DFT results

Calculations on CaLa2PbO6 (R-3) with DFT (r2SCAN) yield a harmonic mean of the directional hole effective masses of 1.255 mₑ, a modulus of rigidity (Hill average) of 47.75 GPa, a modulus of elasticity (Hill average) of 121.2 GPa, a C11 of 197.2 GPa and a C12 of 89.26 GPa.
Calculations on SrPS4 (P-1) with WC yield a harmonic mean of the directional hole effective masses of 0.743 mₑ.
With mBEEF, we obtain for Mg4CoSTe4 (I-4) (remark: doubtful) a harmonic mean of the directional hole effective masses of 0.619 mₑ.
With DFT (LDA), we obtain for Mg4Zn4S7Se (P3m1) a harmonic mean of the directional hole effective masses of 0.642 mₑ.